Simulation summary

HSE06 hybrid DFT run on Hf₃Co₂Cu (P4/mmm, no. 123), (110)-oriented surface, slab thickness = 4.4 Å finished: vacuum work function = 3.89 eV
HSE06 hybrid DFT run on SrScIn, (100)-oriented film, ~7 Å thick, indexed on the ordered crystal's axes, outermost In replaced by Sn finished: vacuum work function = 3.16 eV
HSE06 hybrid DFT run on Y₄Al₂O, (100)-oriented film, thickness: approx. 11 Å, indexing: ordered cell finished: vacuum work function = 3.03 eV
DFT-LDA run on Sc₂Cu₂Zn₃ (C2/m, no. 12), (100)-oriented surface, slab thickness = 4.2 Å finished: vacuum work function = 3.31 eV
rev-vdW-DF2 run on MgY2Ag, (110) film, about 10 Å thick, with Cd for the outermost Ag finished: vacuum work function = 3.83 eV
r2SCAN meta-GGA run on ScPdGa (Pnma, no. 62), (001)-oriented surface, slab thickness = 15.0 Å finished: vacuum work function = 4.49 eV
vdW-DF3-opt2 run on Sc₃RhAu₂ (P4/mmm, no. 123), (101)-oriented surface, slab thickness = 9.4 Å finished: vacuum work function = 3.78 eV
vdW-DF-cx run on Mg₇Sn (I4/mmm, no. 139), (100)-oriented surface, slab thickness = 11.2 Å finished: vacuum work function = 3.87 eV
DFT (PBEsol) run on Nb5Ga3, (101) film, about 11 Å thick, with Hf for the outermost Nb finished: vacuum work function = 3.85 eV
r2SCAN meta-GGA run on Au3Ag4 (C2/m), (001) surface, 12.5 Å film finished: vacuum work function = 4.42 eV
HSE06 hybrid DFT run on Co₈Au (I4/mmm, no. 139), (001)-oriented surface, slab thickness = 7.1 Å (remark: doubtful: the run may have ended in a false, metastable or unconverged electronic or spin state) finished: vacuum work function = 4.28 eV
HSEsol run on AgAl (C2/m, no. 12), (100)-oriented surface, slab thickness = 12.2 Å finished: vacuum work function = 4.43 eV